We ran r2SCAN+rVV10 on the band of the torsion of OH2 bonded to Ga (mixed with the bend of OH bonded to Ga; the highest in wavenumber of 3 such; one mode per cell) on GaN(0001) with three OH and one H2O per four surface Ga atoms (one adsorbate on each) (1.0 nm² supercell) (remark: the slab has an unscreened polarization field) and found that its vibrational frequency in the harmonic approximation is 838 cm-1 and its harmonic vibrational frequency upon H-to-D isotopic substitution is 620 cm-1.
When the Mg_{Si} defect in 4H-silicon carbide [P6_3mc] (4H polytype, charge -2, C3v symmetry, local vibrational mode: the 3rd highest of 4, mostly of atoms other than the defect's Mg, degenerate, in a phonon gap) is calculated with r2SCAN (remark: its lab check passed, but had no case like this), the vibrational frequency in the harmonic approximation is 703 cm-1 and the harmonic frequency with ²⁶Mg replacing ²⁴Mg at the defect's Mg site is 701 cm-1.
When the band of the bend of SiH bonded to three Si (4 modes per cell) at the reacting site after the step Cl* + H* → HCl(g) (at two bonded surface atoms (Si-Cl and Si-H)) on otherwise H-terminated Si(110) (1.3 nm² supercell) is calculated with rev-vdW-DF2 (remark: the product may have lower forms), the intensity-weighted centroid of the harmonic frequencies is 603 cm-1.
When H_{i}-F_{i} in zinc-blende GeSi (an ordered alloy, charge 0, C3v symmetry, local vibrational mode: the 2nd highest of 5, mainly a stretch of Si-F) is calculated with PBEsol at r2SCAN's lattice, the harmonic frequency calculated in the 64-atom host supercell with one k-point is 567 cm-1.
When the band of the bend of OH bonded to Si (mixed with the Si-O stretch of OH bonded to Si; one mode per cell) at the reacting site before the step O-H* + SiMe3(NMe2) → O-SiMe3* + HNMe2 on dried amorphous SiO2, with strained, exposed Si and 1.4 free OH per nm² (1.5 nm² cell) is calculated with r2SCAN+rVV10 (remark: such values missed their lab check in r2SCAN+rVV10; one small patch, and a learned potential made the glass), the vibrational frequency in the harmonic approximation is 854 cm-1.
We ran PBEsol on the band of the rock of NH2 bonded to Si (7 modes per cell) at the reacting site before the step N-H* + MoCl5 → N-MoCl4* + HCl on β-Si3N4(0001) with 6.0 NH2 and 6.0 NH per nm² (1.5 nm² cell) (remark: such values missed their lab check in r2SCAN+rVV10) and found that its intensity-weighted centroid of the harmonic frequencies is 864 cm-1.
We ran RPBE at r2SCAN's lattice on H_{i}-N_{O} in C-type scandium oxide (charge 0, C1 symmetry, local vibrational mode: the highest of 2, mainly a stretch of N-H) and found that its vibrational frequency in the harmonic approximation is 3237 cm-1.
When the band of the O-H stretch of hydrogen-bonded OH bonded to two Hf (the lower in wavenumber of 2 such; one mode per cell) at the reacting site after the step O-H* + HfI4 → O-HfI3* + HI on HfO2(-111) (monoclinic, hydroxylated, terminal OH 2.3/nm², bridging OH 2.3/nm²) (1.3 nm² supercell) is calculated with r2SCAN+rVV10 (remark: such values missed their lab check in r2SCAN+rVV10; the product may have lower forms), the vibrational frequency in the harmonic approximation is 2973 cm-1 and the harmonic vibrational frequency upon H-to-D isotopic substitution is 2170 cm-1.
We ran ωB97X-D3(BJ) on gaseous ReBr3⁻ (sextet, anion of: rhenium tribromide) and found that its harmonic frequency ω_2 (of 6 modes, lowest first) is 15 cm-1, its harmonic frequency ω_3 (of 6 modes, lowest first) is 49 cm-1, its harmonic frequency ω_4 (of 6 modes, lowest first) is 193 cm-1, its harmonic frequency ω_5 (of 6 modes, lowest first) is 206 cm-1 and its harmonic frequency ω_6 (of 6 modes, lowest first) is 213 cm-1.
We ran HSE06 at r2SCAN's lattice on H_{i}-Cl_{O} in m-zirconia (charge +2, at a 3-fold site of O, C1 symmetry, local vibrational mode: the 2nd highest of 2, a bend or wag of H across its bond to O) and found that its vibrational frequency in the harmonic approximation is 918 cm-1.
When the band of the Al-N stretch of NH2 bonded to Al (mixed with the rock of NH2 bonded to Al; motion of the slab's own bonds; the higher in wavenumber of 2 such; one mode per cell) at the reacting site before the step N-H* + Hf(NMe2)4 → N-Hf(NMe2)3* + HNMe2 on (10-10) surface of AlN with one NH2 group bonded to each outermost aluminum and one hydrogen atom to each outermost nitrogen (0.9 nm² supercell) is calculated with rev-vdW-DF2, the vibrational frequency in the harmonic approximation is 745 cm-1.
We ran r2SCAN on the N_{i} defect in wurtzite zinc oxide (charge +1, Cs symmetry, local vibrational mode: the highest of 2, mainly a stretch of O-N) (remark: its lab check passed, but had no case like this) and found that its vibrational frequency in the harmonic approximation is 1420 cm-1, its harmonic vibrational frequency with the defect's ¹⁴N replaced by ¹⁵N is 1395 cm-1 and its ω_harm (¹⁶O→¹⁸O, one O at 1.26 Å from defect N) is 1382 cm-1.
When gaseous NCl2⁺ (singlet, cation of: nitrogen dichloride) is calculated with ωB97X-D3(BJ), the harmonic frequency ω_1 (of 3 modes, lowest first) is 390 cm-1, the harmonic frequency ω_2 (of 3 modes, lowest first) is 836 cm-1 and the harmonic frequency ω_3 (of 3 modes, lowest first) is 974 cm-1.
We ran r2SCAN+rVV10 on a loss peak (mostly the C-H stretch of CH bonded to three C) in the infrared difference spectrum (after less before, reacting groups only, field normal to the surface, 20 cm-1 line width) of the step C-H* + MoO2Cl2 → C-MoO2Cl* + HCl on (111)-oriented diamond with hydrogen termination (one H per topmost C) (0.9 nm² supercell) (remark: the product may have lower forms) and found that its vibrational frequency in the harmonic approximation is 2930 cm-1.
When the band of the umbrella of CH3 bonded to N (3 modes per cell) at the reacting site after the step O-H* + Hf(NEtMe)4 → O-Hf(NEtMe)3* + HNEtMe on OH/H-terminated Ge(100)-(2×1) (one of each per dimer, all OH on the same side of the dimer row) (1.3 nm² supercell) is calculated with r2SCAN+rVV10 (remark: the product may have lower forms), the intensity-weighted centroid of the harmonic frequencies is 1440 cm-1.
We ran r2SCAN on H_{i}-Al_{Zr} in HZO [Pc] (polar orthorhombic phase, Hf and Zr in alternate (001) planes, charge -2, C1 symmetry, local vibrational mode: the 2nd highest of 3) and found that its vibrational frequency in the harmonic approximation is 1163 cm-1, its harmonic frequency calculated in the 96-atom host supercell with one k-point is 1165 cm-1 and its harmonic frequency with the defect's H replaced by D is 862 cm-1.
When the band of the C-C stretch of CH3 bonded to C (one mode per cell) at the reacting site after the step O-H* + Hf(MeCp)2Me(OMe) → O-Hf(MeCp)2(OMe)* + CH4 on hydroxylated α-Al2O3(0001) with a bridging OH density of 15.3 nm⁻² (1.4 nm² supercell) is calculated with r2SCAN+rVV10 (remark: such values missed their lab check in r2SCAN+rVV10; the product may have lower forms), the vibrational frequency in the harmonic approximation is 644 cm-1 and the harmonic vibrational frequency upon H-to-D isotopic substitution is 584 cm-1.
When H_{i}-F_{i} in bixbyite indium oxide (charge 0, C1 symmetry, local vibrational mode: the 2nd highest of 6, a bend or wag of H across its bond to O) is calculated with RPBE at r2SCAN's lattice, the vibrational frequency in the harmonic approximation is 950 cm-1.
We ran PBEsol at r2SCAN's lattice on H_{i}-Sn_{Ga} in monoclinic gallium oxide (charge 0, at a 6-fold site of Ga, Cs symmetry, local vibrational mode: the 2nd highest of 3) and found that its vibrational frequency in the harmonic approximation is 1431 cm-1.
We ran ωB97X-D3(BJ) on gaseous AsClBr2⁺ (doublet, cation of: dibromochloroarsine) and found that its harmonic frequency ω_1 (of 6 modes, lowest first) is 100 cm-1, its harmonic frequency ω_2 (of 6 modes, lowest first) is 129 cm-1, its harmonic frequency ω_3 (of 6 modes, lowest first) is 151 cm-1, its harmonic frequency ω_4 (of 6 modes, lowest first) is 312 cm-1, its harmonic frequency ω_5 (of 6 modes, lowest first) is 371 cm-1 and its harmonic frequency ω_6 (of 6 modes, lowest first) is 485 cm-1.
We ran rev-vdW-DF2 on the band of the twist of CH2 bonded to C and S (mixed with the rock of CH3 bonded to C; the higher in wavenumber of 2 such; one mode per cell) at the reacting site after the step EtSH → SEt* + H* (EtSH dissociates at a bond to H) on clean (111) surface of copper (0.9 nm² supercell) (remark: such values missed their lab check in r2SCAN+rVV10; the product may have lower forms) and found that its vibrational frequency in the harmonic approximation is 1204 cm-1.
We ran ωB97X-D3(BJ) on gaseous SnBr2 (name: tin dibromide) and found that its harmonic frequency ω_1 (of 3 modes, lowest first) is 85 cm-1, its harmonic frequency ω_2 (of 3 modes, lowest first) is 256 cm-1 and its harmonic frequency ω_3 (of 3 modes, lowest first) is 265 cm-1.
We ran ωB97X-D3(BJ) on gaseous CrOBr⁺ (triplet, cation of: bromooxochromium) (remark: a ground state's spin is unsure) and found that its harmonic frequency ω_1 (of 3 modes, lowest first) is 159 cm-1, its harmonic frequency ω_2 (of 3 modes, lowest first) is 408 cm-1 and its harmonic frequency ω_3 (of 3 modes, lowest first) is 1167 cm-1.
When gaseous CI2⁺ (doublet, cation of: diiodomethylene) is calculated with ωB97X-D3(BJ), the harmonic frequency ω_1 (of 3 modes, lowest first) is 146 cm-1, the harmonic frequency ω_2 (of 3 modes, lowest first) is 437 cm-1 and the harmonic frequency ω_3 (of 3 modes, lowest first) is 986 cm-1.
When gaseous InFCl⁺ (singlet, cation of: chlorofluoroindium) is calculated with ωB97X-D3(BJ), the harmonic frequency ω_1 (of 4 modes, lowest first) is 121 cm-1, the harmonic frequency ω_2 (of 4 modes, lowest first) is 123 cm-1, the harmonic frequency ω_3 (of 4 modes, lowest first) is 453 cm-1 and the harmonic frequency ω_4 (of 4 modes, lowest first) is 732 cm-1.
When the band of the bend of SiH bonded to two Ge and Si (2 modes per cell) at the reacting site after the step Si2H6(g) → Si2H5* + H* (at the two atoms of one dimer (bare Si and bare Si)) on clean Si0.25Ge0.75(001)-2×1 (2.5 nm² cell) is calculated with rev-vdW-DF2 (remark: the product may have lower forms), the intensity-weighted centroid of the harmonic frequencies is 580 cm-1.
We ran PBEsol at r2SCAN's lattice on interstitial N in InGaZnO4 [P2/m] (Ga and Zn ordered in rows, charge +3, C1 symmetry, local vibrational mode: the 2nd highest of 3 found about its light atoms, mainly a stretch of O-N) (remark: its lab check passed, but had no case like this; further local modes may be missing) and found that its vibrational frequency in the harmonic approximation is 1197 cm-1.
When gaseous SiOI2 (name: diiodooxosilicon) is calculated with ωB97X-D3(BJ), the harmonic frequency ω_1 (of 6 modes, lowest first) is 92 cm-1, the harmonic frequency ω_2 (of 6 modes, lowest first) is 208 cm-1, the harmonic frequency ω_3 (of 6 modes, lowest first) is 245 cm-1, the harmonic frequency ω_4 (of 6 modes, lowest first) is 310 cm-1, the harmonic frequency ω_5 (of 6 modes, lowest first) is 486 cm-1 and the harmonic frequency ω_6 (of 6 modes, lowest first) is 1274 cm-1.
We ran ωB97X-D3(BJ) on gaseous HfS2⁻ (doublet, anion of: hafnium disulfide) and found that its harmonic frequency ω_1 (of 3 modes, lowest first) is 110 cm-1, its harmonic frequency ω_2 (of 3 modes, lowest first) is 466 cm-1 and its harmonic frequency ω_3 (of 3 modes, lowest first) is 479 cm-1.
When gaseous MoCl(CO)⁺ (quintet, cation of: carbonylchloromolybdenum) is calculated with ωB97X-D3(BJ), the harmonic frequency ω_1 (of 6 modes, lowest first) is 67 cm-1, the harmonic frequency ω_2 (of 6 modes, lowest first) is 298 cm-1, the harmonic frequency ω_3 (of 6 modes, lowest first) is 324 cm-1, the harmonic frequency ω_4 (of 6 modes, lowest first) is 328 cm-1, the harmonic frequency ω_5 (of 6 modes, lowest first) is 458 cm-1 and the harmonic frequency ω_6 (of 6 modes, lowest first) is 2306 cm-1.
We ran HSE06 at r2SCAN's lattice on C on O's site in rutile SnO2 [P42/mnm] (charge +2, C1 symmetry, local vibrational mode: the highest of 3, mainly a stretch of O-C) (remark: its lab check passed, but had no case like this) and found that its vibrational frequency in the harmonic approximation is 1451 cm-1.